Computed values

LDA run on polar orthorhombic (Pca21) HfO2 with La on 12.5% of the cation sites and compensating vacancies on 3.12% of the O sites, epitaxially strained to the (001) plane of the polar phase at +2% biaxial strain, in its own lowest-energy orientation, single Hf28La4O62 SQS (remark: not checked against measurements) finished: calculated energy band gap (counting any defect levels) = 3.81 eV
r2SCAN with half a core hole run on In-Ga-O in the amorphous phase (In:Ga at. ratio 2:1), O atom (of a hydroxyl; neighbours Ga at 1.96 Å (which has 5 O), Ga at 2.28 Å (5 O), In at 2.28 Å (6 O); H at 0.990 Å; 0.99 Å from the defect) at interstitial H (charge +1; as a hydroxyl; nearest metals Ga at 2.4 Å, In at 2.6 Å, Ga at 2.7 Å, In at 2.7 Å and Ga at 2.8 Å), spectral broadening 1 eV, measured ZnO peak used as the energy calibration standard (remark: such values missed their lab check; a learned potential made the glass) finished: oxygen K-edge XAS onset (0.25 Mb cross-section threshold) = 534.33 eV, center of gravity of the O K-edge absorption from 528 to 548 eV = 540.10 eV, O K-edge NEXAFS peak position (1st of 2) = 535.7 eV, energy of the 2nd of 2 maxima in the oxygen K-edge X-ray absorption spectrum = 539.5 eV
r2SCAN on HSE06 geometries run on cubic yttria in Ia-3, complex of fluorine incorporated on the oxygen sublattice and a vacant yttrium site, S = 1/2 center of charge -1 and roughly C1 symmetry, on the Y site coordinated by 6 O at 2.28 Å on average (remark: this charge is never the stable one) finished: combined contribution of all fluorine atoms to the net spin magnetisation = 0.00 electrons, combined contribution of all oxygen atoms to the net spin magnetisation = 1.03 electrons, combined contribution of all yttrium atoms to the net spin magnetisation = -0.03 electrons
r2SCAN on r2SCAN+rVV10 geometries run on α-quartz SiO2(10-10) with 7.6 vicinal silanols per nm², Ga atom (bonded to 3 C, and to O of the surface) of intact adsorbed GaMe3, coverage 0.76 per nm² finished: Bader atomic charge q(Ga) in the electronic ground state = 1.34 e, Ga Bader charge (core-hole state, incl. hole charge) = 1.62 e, increase in the adsorbate's Bader electron population with the core hole (an overestimate of the charge transfer) = 0.10
HSE06 run on rutile germania in P42/mnm, iron incorporated on the germanium sublattice, charge 0, spin 1, about D2h symmetry, nucleus: Ge with 6 O at 1.87 to 1.91 Å, 2.86 Å from the atom with the most spin, mean of 2 alike finished: germanium-73 quadrupole coupling constant (QCC) = 20.1 MHz, quadrupole asymmetry parameter = 0.79, spin density integrated over the atom's Voronoi cell = -0.001 electrons, N_s↑ − N_s↓ in the atom's PAW sphere = -0.001 electrons, atomic p spin population ρ_p (PAW sphere) = -0.001 electrons
BEEF-vdW on rev-vdW-DF2 geometries run on bare Ni(111), ordered monolayer of the alkyne C8H6 (R-C≡CH → RCC* + ½ H2, R = phenyl), 3.21 molecules per nm², 1 per cell (remark: not checked against measurements; uncertain by about 0.2 μB) finished: spin moment of the ferromagnetic slab after coating minus that before = -1.2 μB per molecule
DD-PBE0 on HSE06 geometries run on alpha-aluminum oxide in R-3c, complex of yttrium incorporated on the aluminum sublattice and zirconium incorporated on the aluminum sublattice, charge -1, spin 1, about C1 symmetry, nucleus: Zr with 6 O at 2.09 to 2.22 Å, part of the defect and with the most spin (remark: hardly checked against measurements for such a metal; the orbital term is left out, and may be large; the isotropic part lacks core polarization) finished: anisotropic component (A∥ − A_iso)/2 of the ⁹¹Zr hyperfine tensor = -11.4 MHz
RPBE-D3//r2SCAN+rVV10 run on CO adsorbed on fluorinated hexagonal La2O3(0001) with 15.0 F per nm², non-dissociative adsorption, θ = 0.83 nm⁻² (remark: not checked against measurements; one of several forms of this termination; the surface is metastable, as it has a lower form) finished: energy of adsorption, negative when adsorption is favorable = -0.22 eV
r2SCAN with HSE06 band edges run on HfZrO4 (HZO) in P-1, iron incorporated on the zirconium sublattice, ordered alloy, under the most favorable growth conditions for the defect, Δμ_Fe = -2.59 eV and Δμ_Zr = -9.04 eV relative to the elemental phases (remark: not converged with the cell's size; not checked against measurements) finished: formation energy at the VBM for charge state -3 = 12.53 eV
r2SCAN run on interstitial O near the interface of SiO2 on Si0.75Ge0.25(001) strained to Si, 1.8 Å into the Si0.75Ge0.25 from interface 1, bonded to 2 Si at charge 0, bonded to 2 Si at charge -2, Fermi level at the VBM of Si0.75Ge0.25, against O2 molecules (remark: one site in one model; the defect moves or rebonds away from this site; not checked against measurements) finished: defect formation energy in charge state 0 = -3.95 eV
r2SCAN+rVV10 on rescaled rev-vdW-DF2 geometries run on Ir substituting for one Ru atom 3.9 Å beneath the stepped Ru(10-15) surface (remark: the same calculation in rev-vdW-DF2 missed its lab check on pure metals) finished: substitutional energy of Ir at the Ru site (μ_Ir and μ_Ru from the pure solids) = -0.22 eV
DD-r2SCAN run on bixbyite In2O3 in Ia-3, Ga on In's site next to Ga on In's site, in its lowest form at each charge (remark: the pair may not be bound; not checked against measurements) finished: (0/+1) CTL above the VBM = 1.08 eV, d(E_T − E_V)/dp, +1/0 level = -17 meV/GPa, linear pressure coefficient of E_CBM − ε(+1/0) = 53 meV/GPa
HSE06 run on 3C-silicon carbide in F-43m, gold incorporated on the silicon sublattice, 3C polytype, charge -2, spin 1/2, about Cs symmetry, nucleus: Si with 4 C at 1.82 to 1.90 Å, 1.82 Å from the atom with the most spin (remark: the isotropic part lacks core polarization) finished: smallest-magnitude principal value of the ²⁹Si hyperfine tensor = 15.5 MHz, ²⁹Si hyperfine parameter A_2 (principal values ordered by magnitude) = 15.7 MHz, largest-magnitude principal value of the ²⁹Si hyperfine tensor = 16.2 MHz
RPBE//rev-vdW-DF2 run on Al(CH3CH(CH2)CH3)3 adsorbed on Al/Sc-terminated Al3Sc(111) precovered with 6.9 Br per nm², A = 2.03 nm² (remark: the same calculation in rev-vdW-DF2 missed its lab check on clean surfaces) finished: E_ad (negative = bound) = 0.62 eV
binary-encounter-Bethe (BEB) theory on G0W0 levels//ωB97X-D3(BJ) run on gaseous Hf(tBu)(OMe)3, name: (tert-butyl)trimethoxohafnium (remark: not checked against measurements) finished: 8 eV total electron ionisation (EI) cross-section = 0.00138 Å², 10 eV total electron ionisation (EI) cross-section = 0.431 Å², 12 eV total electron ionisation (EI) cross-section = 1.65 Å², 15 eV total electron ionisation (EI) cross-section = 4.73 Å², 20 eV total electron ionisation (EI) cross-section = 11.8 Å², 30 eV total electron ionisation (EI) cross-section = 21.8 Å²
rev-vdW-DF2 run on pristine Ta(110), ordered monolayer of the alkyne C6H10 (R-C≡CH → RCC* + ½ H2, R = butyl), coverage 5.21 molecules nm⁻², 2 per surface cell (remark: this kind of calculation missed its lab check; such changes were mostly too negative) finished: overlayer-induced change in work function ΔW = -0.90 eV
r2SCAN on HSE06 geometries run on BN in F-43m, Zn on B's site, charge 0, spin 1/2, about C3v symmetry, nucleus: B with 4 N at 1.50 to 1.58 Å, 3.19 Å from the atom with the most spin, mean of 6 alike (remark: in a test radical the isotropic part was over 25% off the all-electron value) finished: a_iso(¹¹B) = -2.51 MHz, dipolar hyperfine coupling T of ¹¹B (A∥ = a_iso + 2T) = 0.34 MHz
r2SCAN+rVV10//rev-vdW-DF2 run on reaction Si2H6* → 2 SiH3* on Ni-terminated δ-Ni2Si(100) (axes b < a < c) precovered with 5.7 Cl per nm², A = 1.05 nm² (remark: the same calculation in rev-vdW-DF2 missed its lab check on clean surfaces' barriers; a lower path, on which other bonds change too, may exist) finished: E_a of the reverse step, with the products adsorbed apart as the reference = 2.30 eV, transition-state energy referenced to the vapor-phase reactant = -0.93 eV
RPBE on r2SCAN+rVV10 geometries run on wurtzite Zn0.67Mg0.33O(0001) film sandwiched between two W(110) electrodes under short-circuit boundary conditions, 8-cation-plane film, ordering with zigzag chains of the rarer cation, bcc W electrodes strained to the film lattice, single-domain polarization (remark: the same calculation in r2SCAN+rVV10 missed its lab check; the electrode is strained by up to 5.7%; an interface reacted; carriers spilled into the film in r2SCAN+rVV10, so barriers and fields reflect a pinned band edge, not the interface; includes any change in the interface's bonding) finished: change in the interfacial barrier E_C − E_F on ferroelectric switching (P away from minus toward the electrode) = -0.64 eV
r2SCAN run on Ga2O3 (gallium(III) oxide) in C2/m, cleavage through a sheet of interstitial H in the (100) plane, β-gallia-type structure, axes b < c < a, β = 104°, 5.64 H per nm² or 1 per primitive cell of the plane, neutral cell, cut between atomic planes 1.83 Å apart, with O outermost on both sides, with H in the crystal before cleaving (remark: on a k-mesh that may miss the band edges) finished: calculated bandgap with any defect states taken into account = 0.00 eV
r2SCAN-D4/SMD//B3LYP-D4 run on conversion of HF and Si(OH)3(SiH2SiH3) to SiF(OH)3 and Si2H6 in an aqueous medium, 1 mol dm⁻³ in pure water, undissociated forms, no explicit solvent (remark: checked against only a few measurements; the continuum hydrates HF too weakly) finished: ΔG_rxn at 25 °C = -157.8 kJ mol⁻¹
r2SCAN run on non-crystalline In–Ga–Zn oxide with [In]:[Ga]:[Zn] = 2:1:2, Ga atom (with a share of the trapped electrons; neighbours O at 1.86, 1.86 and 1.88 Å; nearest metal Ga at 2.39 Å; 2.31 Å from the defect) at interstitial H (charge -1; as a hydroxyl; nearest metals Ga at 2.3 Å, Ga at 2.5 Å, Ga at 2.6 Å, Zn at 2.6 Å and In at 2.6 Å) (remark: not checked against measurements; a learned potential made the glass; metals trap two of the electrons, and in HSE06 such forms are almost never as stable as charge +1; includes a lasting rearrangement of the glass; without the cell's charged background, about 0.2 eV higher per unit of positive charge; with the core hole its sign may differ) finished: initial-state chemical shift of the Ga 1s binding energy from its mean in the defect-free film = 0.06 eV, defect-induced initial-state shift in the Ga 1s binding energy of the same atom = 0.34 eV
r2SCAN run on non-crystalline In–Ga–Zn oxide with [In]:[Ga]:[Zn] = 10:1:1, In atom (neighbours O at 2.11, 2.15, 2.18, 2.19, 2.20 and 2.30 Å; nearest metal In at 3.16 Å; 5.14 Å from the defect) at an O vacancy holding one H (charge 0; as H on metal; the missing O was bonded to 2 In and 1 Ga; nearest metals In at 2.1 Å, Ga at 2.2 Å, In at 2.4 Å, Zn at 3.8 Å and In at 3.9 Å) (remark: a learned potential made the glass; it may ionize in a larger cell; this form is never the stable one in HSE06) finished: N_s↑ − N_s↓ in the atom's PAW sphere = 0.002 electrons, p-electron spin moment of the atom within its PAW sphere = 0.000 electrons, n_d↑ − n_d↓ in the atom's PAW sphere = 0.000 electrons
r2SCAN run on non-crystalline In–Ga–Zn oxide with [In]:[Ga]:[Zn] = 1:1:2, O atom (bonded to 2 In and 2 Zn; 2.74 Å from the defect) at an O vacancy holding one H (charge -1; as H on metal; the missing O was bonded to 1 In, 1 Ga and 2 Zn; nearest metals In at 1.6 Å, Ga at 1.6 Å, Zn at 2.5 Å, Ga at 2.9 Å and Zn at 2.9 Å) (remark: not checked against measurements; a learned potential made the glass; metals trap two of the electrons, and in HSE06 such forms are almost never as stable as charge +1; without the cell's charged background, about 0.2 eV higher per unit of positive charge; with the core hole its sign may differ) finished: initial-state chemical shift of the O 1s binding energy from its mean in the defect-free film = -0.40 eV, defect-induced initial-state shift in the O 1s binding energy of the same atom = -0.10 eV
r2SCAN on HSE06 geometries run on AlN (aluminum nitride), complex of carbon incorporated on the nitrogen sublattice and calcium incorporated on the aluminum sublattice, charge +1, spin 1/2, about Cs symmetry, nucleus: Ca with 3 N at 2.17 to 2.23 Å and 1 C at 2.31 Å, part of the defect, 2.23 Å from the atom with the most spin (remark: this charge is never the stable one; rough, as it's sensitive to the k-mesh; the isotropic part lacks core polarization) finished: ⁴³Ca Fermi-contact hyperfine constant = -6.21 MHz, anisotropic ⁴³Ca hyperfine constant b (A∥ = a + 2b) = -7.15 MHz
r2SCAN run on GaN (gallium nitride), complex of aluminum incorporated on the gallium sublattice and iron incorporated on the gallium sublattice, total magnetic moment 5 μB for q = 0 and 4 μB for q = -1 (remark: one charge would lose its carrier to a band; such values missed their lab check) finished: Franck–Condon relaxation energy in charge state 0 after a vertical transition from charge state -1 = 0.47 eV, Huang–Rhys factor for lattice relaxation after the charge-state change -1 → 0, evaluated in charge state 0 = 6.9, effective phonon energy at charge 0, 0/-1 configuration coordinate = 62 meV, Franck–Condon relaxation energy in charge state -1 after a vertical transition from charge state 0 = 0.44 eV, Huang–Rhys factor for lattice relaxation after the charge-state change 0 → -1, evaluated in charge state -1 = 6.7, effective phonon energy at charge -1, 0/-1 configuration coordinate = 58 meV
rev-vdW-DF2 on r2SCAN+rVV10 geometries run on amorphous phase of TiSi2O6, one CO2 molecule, most stable site in a single supercell, center 3.13 Å from the nearest unperturbed host atom, shortest guest–host distance d(O–Ti) = 2.54 Å (remark: not checked against measurements; a learned potential made the glass; for the intact gas, which may also react with the glass) finished: energy of solution from the gas phase (negative if energetically favourable) = -0.49 eV
HSE06 on r2SCAN geometries run on In-Zn-O in the amorphous phase (In:Zn at. ratio 1:1), O atom (bonded to 2 In and 2 Zn; 2.94 Å from the defect) at an O vacancy holding one H (charge +1; as H on metal; the missing O was bonded to 3 In; nearest metals In at 1.9 Å, In at 2.3 Å, In at 2.6 Å, Zn at 3.3 Å and Zn at 3.3 Å) (remark: such values missed their lab check; a learned potential made the glass; includes a lasting rearrangement of the glass) finished: oxygen-17 quadrupolar coupling C_Q = 2.16 MHz
harmonic transition-state theory on RPBE//rev-vdW-DF2 run on reaction Hf(N(CH3)2)2(NH2)(Cp)* → Hf(N(CH3)2)2(Cp)* + NH2* on Hf/N-terminated HfN(100) finished: log10 of the forward rate constant in s⁻¹ at 200 °C = 5.0, log10 of the forward rate constant in s⁻¹ at 300 °C = 6.5, log10 of the forward rate constant in s⁻¹ at 400 °C = 7.5, log10 of the reverse rate constant in s⁻¹ at 300 °C, per site at unit coverages = 6.5
LAK with a full core hole on r2SCAN geometries run on amorphous In-Ga-Zn oxide (In:Ga:Zn = 2:3:1), O atom (neighbours Ga at 1.79 Å (which has 4 O), In at 2.09 Å (6 O); 3.47 Å from the defect) at an O vacancy (charge +2; the missing O was bonded to 1 In, 1 Ga and 1 Zn; nearest metals In at 2.8 Å, Zn at 2.9 Å, Ga at 3.1 Å, In at 3.3 Å and Ga at 3.5 Å), 1 eV broadening, energy scale calibrated to ZnO's measured peak (remark: not checked against measurements; a learned potential made the glass; includes a lasting rearrangement of the glass) finished: O K-edge XANES peak height (absolute cross section, peak 1 of 3) = 1.07 Mb, O K-edge XAS peak cross-section (peak 2 of 3) = 0.67 Mb, σ_abs at the 3rd of 3 O K-edge peaks = 0.44 Mb
r2SCAN on HSE06 geometries run on rutile TiO2 in P42/mnm, interstitial H next to interstitial H, charge 0, spin 1, about C1 symmetry, nucleus: Ti with 6 O at 1.99 to 2.04 Å, 7.49 Å from the atom with the most spin (remark: hardly checked against measurements for such a metal; the orbital term is left out, and may be large; in a test radical the isotropic part was over 25% off the all-electron value) finished: ⁴⁷Ti anisotropic hyperfine coupling b (A∥ = a + 2b) = 4.05 MHz
RPBE ΔSCF on r2SCAN+rVV10 geometries run on NiSi(010) (clean surface, Pnma indexing, b = shortest axis), C atom (bonded to H and 2 C, and to Si of the surface; one of 2 alike) of intact adsorbed CpH, adsorption density 0.89 nm⁻² (remark: not checked against measurements; the thin slab distorts; the surface is metastable, as it has a lower form) finished: core-level C 1s binding-energy shift (relative to C bonded to H and 2 C in gaseous CpH, C-C 1.35 to 1.49 Å, after adding the adsorbate-free surface's work function) = -1.39 eV